## pre-reaction complex of the gas-phase protolysis YCl₃ + CH₃CH(CH₃)OH → Y(CH₃CH(CH₃)O)Cl₂ + HCl, singlet state
PW6B95-D3(BJ)//ωB97X-D3(BJ) results
remark: not checked against measurements
enthalpy at 298 K relative to the separated reactants: -143.4 kJ/mol

## bare Si(100), with buckled dimers (p(2×2)), one impact of a neutral 50 eV Xe atom, incident along the normal, on a line that passes 1.79 Å from Si at the top and 0.84 Å from Si 1.4 Å below the top, slab at 0 K, at the moment of the greatest force on the projectile
r2SCAN molecular dynamics results
remark: one trajectory, not a mean
force on the projectile: 19.0 eV/Å
distance from the projectile to the nearest Si atom: 1.98 Å
depth of the projectile (below the host's highest atom, negative above it): 0.14 Å
kinetic energy of the projectile: 31.74 eV

## the gas-phase ligand exchange W((CH3)3CN)2(N(CH3)2)2 + SiH2Cl2 → W((CH3)3CN)2(N(CH3)2)Cl + SiH2ClN(CH3)2
ωB97X-D3(BJ) results
W-Cl distance (new bond in the first product): 2.32 Å
W-Cl Mayer bond order (new bond in the first product): 0.98
Hirshfeld charge on the W in the first product: 0.61 e
Si-N distance (new bond in the second product): 1.70 Å
Si-N Mayer bond order (new bond in the second product): 1.21
Hirshfeld charge on the Si in the second product: 0.36 e

## HfSiO₄ [No. 141], F–Y complex (F_O–Y_Hf), charge 0, atom: F with 1 Si at 1.66 Å, 1 Y at 2.32 Å and 1 Hf at 2.47 Å, part of the defect
r2SCAN ΔSCF results
remark: such values missed their lab check, which had only other elements
core-level F 1s binding-energy shift (relative to F on O's site at charge +1): -0.35 eV
initial-state part of the F 1s shift (relative to F on O's site at charge +1): -0.45 eV
final-state (screening) part of the F 1s shift (relative to F on O's site at charge +1): 0.10 eV

## reaction HI* → H* + I* on Si-terminated PtSi(011) (axes b < a < c) precovered with 6.3 I per nm², slab cell with a surface area of 1.58 nm²
harmonic transition-state theory on r2SCAN+rVV10//rev-vdW-DF2 results
remark: the same calculation in rev-vdW-DF2 missed its lab check on clean surfaces' barriers; the surface itself rearranges
log10 of the forward rate constant in s⁻¹ (200 °C): 3.1
log10 of the forward rate constant in s⁻¹ (300 °C): 4.5
log10 of the forward rate constant in s⁻¹ (400 °C): 5.6
log10 of the backward rate constant in s⁻¹ (300 °C, per site at unit coverages): 6.2
log10 of the reaction probability per collision from the gas (300 °C, if the layer doesn't block it): -7.9

## reaction Rh(C2H4)2(acac)* → Rh(CH3C(O)CHC(CH2)O)(C2H4)2* + H* on Rh(211) precovered with 7.9 O per nm², 1.78 nm² cell, acac: acetylacetonate
RPBE//rev-vdW-DF2 results
remark: the surface itself rearranges; the reactant is unbound in this method, so this means little
activation barrier from the adsorbed reactant: 1.91 eV

## a single Hf adatom at a B step (with a triangular microfacet) of Cu(111)
r2SCAN+rVV10 results
remark: the adatom is metastable, as it's lower once it enters or rearranges the surface
distance to the nearest Cu atom (at the step's foot): 2.53 Å
Bader charge (at the step's foot): 1.30 e
magnitude of its Hirshfeld spin moment (at the step's foot): 0.00 μB

## amorphous 2:3:1 indium-gallium-zinc oxide, O atom (bonded to 1 In and 2 Ga; 3.10 Å from the defect) at an O vacancy holding two H (charge +2; as one H on metal and a hydroxyl; the missing O was bonded to 1 In, 2 Ga and 1 Zn; nearest metals Ga at 1.8 Å, Ga at 2.3 Å, In at 2.4 Å, Zn at 2.8 Å and Ga at 3.4 Å)
r²SCAN results
remark: not checked against measurements; a learned potential made the glass; without the cell's charged background, about 0.2 eV higher per unit of positive charge; with the core hole its sign may differ
initial-state O 1s binding-energy shift (relative to its element's mean in the defect-free film): -0.06 eV
initial-state O 1s binding-energy shift (relative to the same atom without the defect): 0.01 eV

## ordered Ga₀.₂₅Al₀.₇₅P [No. 215], Rh atom occupying a Ga lattice site, ordered phase of the alloy
HSE06 results
distance from the Rh atom to its nearest neighbour, P (charge -2): 2.34 Å
displacement of the Rh atom from the lattice site (charge -2): 0.16 Å

## H abstraction from CH₃CH₂OH* to give CH₂CH₂OH* and H* on Mo(110) bearing 1.7 PhEt per nm², 1.75 nm² cell, PhEt: ethylbenzene
harmonic transition-state theory on r2SCAN+rVV10//rev-vdW-DF2 results
remark: the same calculation in rev-vdW-DF2 missed its lab check on clean surfaces' barriers; the search may have missed a lower arrangement of the layer
log10 of the forward rate constant in s⁻¹ (200 °C): 5.9
log10 of the forward rate constant in s⁻¹ (300 °C): 6.9
log10 of the forward rate constant in s⁻¹ (400 °C): 7.6
log10 of the backward rate constant in s⁻¹ (300 °C, per site at unit coverages): 1.5

## the gas-phase dissociative ionization e⁻ + Hf(NMe2)3(NSi2H6) → Hf(NMe2)3 + NSi2H6⁺ (rearranged) + 2 e⁻
ωB97M-V//ωB97X-D3(BJ) results
remark: not checked against measurements
thermochemical threshold energy at 0 K: 10.94 eV

## zinc-blende SiC, B–O complex (B_C–O_C), 3C polytype, charge +1, Cs symmetry, local vibrational mode: the only one, mainly a stretch of Si-B
HSE06 at r2SCAN's lattice results
remark: may lie within the host's longitudinal optical band
harmonic wavenumber: 979 cm-1

## binding of neutral C₆H₁₅NO₃ to [Zr(OH)₄(H₂O)₂] in water yielding [Zr(C₆H₁₂NO₃)(OH)(H₂O)] and 4 H₂O, ligand, in any protonation state: triethanolamine
LC-ωPBE-D3(BJ)/SMD//B3LYP-D4 with no outer waters results
remark: not checked against measurements, and ωB97M-V/SMD's mean absolute error on binding constants is 9.3 log units
log10 of the equilibrium constant at 25 °C: 9.5

## a-GaZnO (Ga:Zn = 1:1), Zn atom (bonded to 4 O; 3.87 Å from the defect) at an O vacancy holding one H (charge -1; as H on metal; the missing O was bonded to 1 Ga and 3 Zn; nearest metals Zn at 1.7 Å, Ga at 1.7 Å, Zn at 1.8 Å, Zn at 2.1 Å and Zn at 3.7 Å)
r²SCAN results
remark: such values missed their lab check; a learned potential made the glass; it may ionize in a larger cell; metals trap two of the electrons
quadrupole coupling C_Q of ⁶⁷Zn: 18.9 MHz
field-gradient asymmetry η: 0.34

## an O vacancy in amorphous In-Ga-Zn oxide (In:Ga:Zn = 3:2:1)
DD-PBE0 results
remark: a learned potential made the glass; not checked against measurements; some of its traps are shallow in r2SCAN, and may ionise in a larger cell; at some sites another trap is over 1 eV lower
standard deviation over sites of the transition level (+2/0, after any downhill hop at each charge): 0.26 eV

## rock-salt MgO, Ga–vacancy complex (Ga_Mg–V_Mg), charge 0, spin 1/2, about Cs symmetry, nucleus: Ga with 6 O at 1.95 to 2.13 Å, part of the defect, 4.6 Å from the atom with the most spin
HSE06 results
remark: HSE06, which gave the structure, may spread the hole too far; the isotropic part lacks core polarization
isotropic ⁶⁹Ga hyperfine coupling a: -2.33 MHz
axial ⁶⁹Ga hyperfine coupling b (A∥ = a + 2b): 0.22 MHz

## zinc-blende ZnTe, Cu atom occupying a Zn lattice site, ground-state structure at each charge state q
HSE06 results
remark: not checked against measurements
change in formation energy at a hydrostatic volume change of -1.5% (charge -1, Fermi level at the valence band top): -37 meV
change in formation energy at a hydrostatic volume change of +1.5% (charge -1, Fermi level at the valence band top): 34 meV
change in formation energy at -2% biaxial strain in the (001) plane in the most favourable orientation (charge -1, Fermi level at the valence band top): -107 meV
change in formation energy at +2% biaxial strain in the (001) plane in the most favourable orientation (charge -1, Fermi level at the valence band top): -57 meV
change in formation energy at -1% strain under uniaxial stress along [110] in the most favourable orientation (charge -1, Fermi level at the valence band top): -59 meV
change in formation energy at +1% strain under uniaxial stress along [110] in the most favourable orientation (charge -1, Fermi level at the valence band top): -14 meV

## Ge-I, substitutional W atom, total spin moment of 2 μB in the 0 charge state and 1 μB in the -1 charge state
r²SCAN results
remark: the spin is unsure; one charge would lose its carrier to a band; this method missed its lab check
transition level above valence band (0/-1): 0.54 eV
transition level below conduction band (0/-1): -0.09 eV

## ordered In₀.₂₅Al₀.₇₅As [No. 215], Hf atom occupying an Al lattice site, ordered phase of the alloy
DD-RSH-CAM results
remark: this method missed its lab check on levels
zero phonon line (hole capture at charge 0): 1.68 eV
relaxation energy (hole capture at charge 0): 0.12 eV
emission peak if radiative (hole capture at charge 0): 1.56 eV
emission width at 300 K (hole capture at charge 0): 0.18 eV

## reaction Ru(C6H6)(tmm)* → Ru(cyclo[CCHCHCHCHCH])(tmm)* + H* on Ru(0001) precovered with 10.1 H per nm², 1.59 nm² cell, tmm: trimethylenemethane
harmonic transition-state theory on rev-vdW-DF2 results
remark: this method missed its lab check on clean surfaces' barriers; the barrier may be too high, as the path starts above the reactants' lowest state; the search may have missed a lower arrangement of the layer; any barrier to entering the layer is left out; may be too fast, as any rise to the separated fragments isn't counted
log10 of the reaction probability per collision from the gas (300 °C, if the layer doesn't block it): 0.0

## ferroelectric Pca2_1 Hf₀.₅Zr₀.₅O₂(001) film sandwiched between N-terminated TiN(111) electrodes under short-circuit conditions, ordered-alloy film of 8 cation layers, rocksalt TiN strained to the film lattice, monodomain with sharp interfaces, P relative to cubic fluorite, 1/2 H added per outermost cation at the top interface, P directed away from the top electrode
r2SCAN+rVV10 results
remark: not checked against measurements; an electrode reconstructed; an electrode reconstructed in the reference capacitor; includes any change in the interface's reconstruction
energy change from the stoichiometric interface (relative to H2 at 0 K, uncorrected): -1.17 eV per H added

## glassy Na₂Si₂O₅, reaction Na-O + H2 → Na-H + H-O of one molecule with one Na-O bond, at a representative 2.24 Å Na–O bond, with the attacked Na coordinated by 5 O, and the leaving O by 1 Si and 3 Na at 86°, 116° and 120° to that bond
r2SCAN+rVV10 results
remark: barely checked against measurements; a learned potential made the glass; other bonds change too; probably about 0.2 eV too low, to judge by coupled cluster on molecules; the search is unsure in glasses with a metal; the attacked bond doesn't fully break; includes a lasting rearrangement of the glass
transition-state energy (relative to the free gas and the empty glass): 1.56 eV

## α-quartz SiO₂ [No. 154], F–Zr complex (F_O–Zr_Si), charge 0, spin 1/2, about C1 symmetry, nucleus: O with 2 Si at 1.61 to 1.62 Å, 3.68 Å from the atom with the most spin
PBEsol on HSE06 geometries results
remark: this charge is never the stable one
isotropic ¹⁷O hyperfine coupling a: -39.5 MHz
axial ¹⁷O hyperfine coupling b (A∥ = a + 2b): -6.25 MHz
quadrupole coupling eQVzz/h of ¹⁷O: -5.22 MHz
net spin on the atom (in its Voronoi cell): 0.056 electrons

## Bi(C₂H₄NO₂)₂(H₂O)₄⁺ (aq), square antiprismatic, singlet, ligand bound by 2 amine N and 2 carboxyl O; ligand, in any protonation state: glycinate
ωB97M-V/SMD//B3LYP-D4 with 12 explicit outer waters results
total intrinsic atomic orbital charge on the outer waters: 0.17 e

## aqueous AlCl₂(H₂O)-NHAl(OH)₂(H₂O) + HF reaction (Al–N cleavage, AlN cluster model), with 3 extra explicit water molecules and 1 M etchant, route where the new group first attaches to the metal
ωB97M-V/SMD//B3LYP-D4 results
remark: this method missed its lab check; the change with temperature is unreliable; the metal has fewer neighbors than in many solids, so may react far more easily than its film; the metal may hold too few waters; ωB97M-V's barriers on metals are below measured ones; forms with a further bridge, which can be much lower, were left out
Gibbs energy barrier at 80 °C (largest rise from the reactants or any minimum reached first): 63.4 kJ/mol
log10 of the Eyring rate per bond in s⁻¹ (80 °C, 1 mol/L of etchant): 3.5

## MgZnO₂ (Pmc21) with Mo replacing 6.25% of the Zn atoms, i.e. 1.3×10²¹ Mo atoms per cm³, ordered alloy, periodic array of neutral dopants, at the undoped r2SCAN lattice, site symmetry 1, no spin-orbit coupling
r²SCAN results
remark: not checked against measurements; another form is close in energy, and other methods may prefer it; dopant states pin the Fermi level, so the carrier count is an estimate
share of the conduction band edge on Mo: 17 %
spin splitting of the conduction band edge (minority minus majority): 0.375 eV

## NiCl₂ surface with (101̄4) orientation, ligand transfer Cl* + SiI(CH3)3 → I* + SiCl(CH3)3, which hands I to a top Ni atom (originally bonded to 5 Cl), 1.44 nm² slab cell
HSE06-D3(BJ)//r2SCAN+rVV10 results
remark: r2SCAN+rVV10 missed its lab check on barriers
activation barrier (from the adsorbed state): 1.11 eV
transition-state energy (relative to the separated reactants): 0.28 eV
reverse barrier (from the adsorbed products): 0.53 eV

## gaseous SeCl(NEtMe), name: chloro(ethylmethylamido)selenium
G0W0@ωB97X-D3(BJ)//ωB97X-D3(BJ) results
binding energy of occupied level 13 (counted from the highest, with levels of like energy grouped): 16.5 eV
binding energy of occupied level 14 (counted from the highest, with levels of like energy grouped): 19.1 eV

## the gas-phase dissociation Ti(NMe2)3(O2CH) → Ti(NMe2)2(O2CH) + NMe2
PBE0-D3(BJ)//ωB97X-D3(BJ) results
remark: not checked against measurements
bond dissociation energy at 0 K: 2.79 eV

## the aqueous cleavage of the Si-O bond of Si(OSiH3)2(SiH3)-OSiH3 (a cluster model of silicon's native oxide) by H3PO4, 3 further explicit waters, etchant at 1 mol/L, associative path
PBE0-D3(BJ)/SMD//B3LYP-D4 results
remark: this method missed its lab check; in ωB97M-V/SMD it lies below a neighboring minimum, so is no barrier from that side
Gibbs energy of the second transition state relative to the separated reactants (Si-O breaks and H transfer, 25 °C): 69.7 kJ/mol

## gaseous IrCp(C2Me2)(CO), name: (2-butyne)(carbonyl)(cyclopentadienyl)iridium
G0W0@ωB97X-D3(BJ)//ωB97X-D3(BJ) results
remark: not checked against measurements
binding energy of occupied level 7 (counted from the highest, with levels of like energy grouped): 10.8 eV
binding energy of occupied level 8 (counted from the highest, with levels of like energy grouped): 10.9 eV
binding energy of occupied level 9 (counted from the highest, with levels of like energy grouped): 13.5 eV
binding energy of occupied level 10 (counted from the highest, with levels of like energy grouped): 14.0 eV
binding energy of occupied level 11 (counted from the highest, with levels of like energy grouped): 14.3 eV
binding energy of occupied level 12 (counted from the highest, with levels of like energy grouped): 14.4 eV

## vacancy-compensated Tm-doped Pca2₁ HfO₂, Tm on 6.25% of cation sites and vacancies on 1.56% of O sites, relaxed lattice parameters and positions (zero stress), one Hf₃₀Tm₂O₆₃ SQS, no configurational averaging
HSE06 results
remark: not checked against measurements
lattice constant a: 5.256 Å
lattice constant b: 5.048 Å
lattice constant c: 5.088 Å